With Boltzmann equation in the hybrid HSE06, we obtain for monoclinic CuMnTeO6 in Pc (temperature: 300) a mean relative phonon linewidth at 300 K (HSE06) of 1.1 % and a fractional contribution of the wave-like channel to κ_ph at T = 300 K (BTE, HSE06 force constants) of 2.88 %.